Calculated properties

compound	space group	theory	remark	highest phonon wavenumber at q = 0 (without LO–TO splitting) [cm⁻¹]
C₂HfSi₂Sn	No. 156	PET-MAD-S 1.6 (machine-learned potential)	without LO-TO splitting	795